Simulation summary

[Ag(SO4)(H2O)3]⁻ in aqueous solution, distorted tetrahedral, singlet, ligand bound by 1 sulfuryl O; ligand, in any protonation state: sulfate / B3LYP-D4/C-PCM with no outer waters (remark: a structure keeps a stray imaginary mode) / bond length from Ag to the ligand's sulfuryl O: 2.337 Å / shortest Ag–OH2 bond length: 2.319 angstrom / longest Ag–OH2 bond length: 2.522 angstrom